Calculated properties

* In-Ga-Zn oxide (amorphous, 1:3:2 metal atomic ratio), O atom (bonded to 2 In and 2 Zn at 1.95 to 2.14 Å), defect-free, quenched sample 6: LAK on r²SCAN geometries (remark: such values missed their lab check; a learned potential made the glass) quadrupole coupling C_Q of ¹⁷O 0.85 MHz
* a-InGaZnO4 (cooling rate 270 K/ps), O atom (bonded to 1 In and 2 Ga; 2.46 Å from the defect) at an O vacancy with one H 3.6 Å away (charge -1; as H on metal; the missing O was bonded to 2 In and 1 Ga; the metals nearest to the vacant site are Zn at 1.5 Å, In at 1.9 Å, Zn at 2.1 Å, Zn at 2.6 Å and Ga at 3.0 Å): r2SCAN (remark: such values missed their lab check; a learned potential made the glass; metals trap two of the electrons, and in HSE06 such forms are almost never as stable as charge +1; includes a lasting rearrangement of the glass) quadrupole coupling C_Q of ¹⁷O 4.63 MHz, field-gradient asymmetry η 0.65